With BEEF-vdW, we obtain for the (100) surface of Hf5C4N (C2/m) (4.7 Å film) a near-Fermi-level density of states (DOS, window half-width ≈ 0.2 eV) of 0.887 states/eV per atom.
With PBEsol, we obtain for Hf2Ni4ZnAl (P-3m1) a near-Fermi-level density of states (DOS, window half-width ≈ 0.2 eV) of 0.654 states/eV per atom.
With vdW-DF-cx, we obtain for Ca3MgAg2 (P4/mmm) a near-Fermi-level density of states (DOS, window half-width ≈ 0.2 eV) of 0.809 states/eV per atom.
Calculations on a (010) film of HfCo6Zn5 (about 12 Å thick ({110} on the underlying cubic axes), with Hg for the outermost Zn) with HSE06 yield a near-Fermi-level density of states (DOS, window half-width ≈ 0.2 eV) of 0.334 states/eV per atom, a spin polarization P close to the Fermi level of -0.42 % and a max. atomic spin moment ms of 1.895 μB.
With r2SCAN+D3(BJ), we obtain for a sheet of Nb2CSe2 (P-3m1) (2 layers) a near-Fermi-level density of states (DOS, window half-width ≈ 0.2 eV) of 0.190 states/eV per atom.
Calculations on MgLaCuZn (F-43m) with HISS yield a near-Fermi-level density of states (DOS, window half-width ≈ 0.2 eV) of 0.382 states/eV per atom and an avg. Fermi velocity vF of 5.072 10⁵ m/s.
With PBEsol, we obtain for Y3Pd2Al(110) surface (P4/mmm) (4.9 Å film) a near-Fermi-level density of states (DOS, window half-width ≈ 0.2 eV) of 0.698 states/eV per atom.
Calculations on Hf2TiVN4(11-20) surface (R-3m) (6.2 Å film) with HSE06 yield a near-Fermi-level density of states (DOS, window half-width ≈ 0.2 eV) of 0.377 states/eV per atom.
With r2SCAN, we obtain for Ag3Zn3Al(0001) surface (P6_3/m) (11.1 Å film) (remark: doubtful) a near-Fermi-level density of states (DOS, window half-width ≈ 0.2 eV) of 0.227 states/eV per atom.
With PBEsol, we obtain for Ti2Cr(101) surface (I4/mmm) (11.6 Å film) a near-Fermi-level density of states (DOS, window half-width ≈ 0.2 eV) of 1.714 states/eV per atom.
Calculations on a sheet of TaMoS2Te2 (Pm) (1 layer) with r2SCAN+rVV10 yield a near-Fermi-level density of states (DOS, window half-width ≈ 0.2 eV) of 0.571 states/eV per atom.
Calculations on Th2Ge(101) surface (I4/mcm) (9.3 Å film) with r2SCAN yield a near-Fermi-level density of states (DOS, window half-width ≈ 0.2 eV) of 0.971 states/eV per atom.